* [NbF5(OH)]− in water, octahedral, singlet: ωB97M-V/SMD//B3LYP-D4 with no outer waters intrinsic atomic orbital charge on Nb 2.10 e, mean intrinsic atomic orbital charge per F ligand -0.56 e, intrinsic atomic orbital charge on the hydroxide ligand -0.29 e, intrinsic atomic orbital charge on the most positive H 0.438 e